Calculated properties

Calculations on MoB-type WB with r²SCAN+rVV10 yield a D(E) averaged from about 0.4 eV below to about 0.4 eV above E_F of 0.294 states/eV per atom. Calculations on B1 ZrN with r2SCAN yield a D(E) averaged from about 0.4 eV below to about 0.4 eV above E_F of 0.321 states/eV per atom.